crystal & space group & method & remark & result \\
\hline
BeGa$_{2}$SnP$_{4}$(102) slab & I-42m, no. 121 & r²SCAN & - & surface energy σ 0.98 J/m^2 \\
hexagonal MoS$_{2}$(0001) on cubic C(111) & - & r2SCAN+rVV10 with HSE06 band edges & - & hole barrier from MoS$_{2}$ into C 1.15 eV; electron barrier from C into MoS$_{2}$ -2.71 eV \\
InGaN (In fraction 0.25)/AlGaN (Al fraction 0.5) interface, strained to ZnO (0001) & - & HSE06 + SOC & - & electron barrier from In$_{0.25}$Ga$_{0.75}$N into Al$_{0.5}$Ga$_{0.5}$N 1.12 eV; computed band gap E$_{g}$ of In$_{0.25}$Ga$_{0.75}$N 2.29 eV; computed band gap E$_{g}$ of Al$_{0.5}$Ga$_{0.5}$N 3.86 eV \\
body-centered tetragonal In(001)/tetragonal AgGaS$_{2}$(110) interface & - & r2SCAN+rVV10 & this method failed a lab check: work of separation & separation work 0.628 J/m^2 \\